Computed values

## amorphous InGaZnO4 of low density (5.53 g/cm³), Zn atom (bonded to 4 O at 1.92 to 1.99 Å), defect-free, quenched sample 1
HSE06 on r²SCAN geometries results
remark: such values missed their lab check; a learned potential made the glass
quadrupole coupling C_Q of ⁶⁷Zn: 26.0 MHz